Calculated properties

When gamma-magnesium orthogermanate is calculated with harmonic phonons in HSE06 (as a correction to r2SCAN's), the root-mean-square displacement of O along one axis at 298 K by HSE06 is 0.065 Å and the mean frequency of O's phonons by HSE06 is 494 cm⁻¹.
When Al2Si2O7 (space group C2/c) is calculated with harmonic phonons in HSE06 (as a correction to r2SCAN's), the root-mean-square displacement of O along one axis at 298 K by HSE06 is 0.077 Å and the mean frequency of O's phonons by HSE06 is 548 cm⁻¹.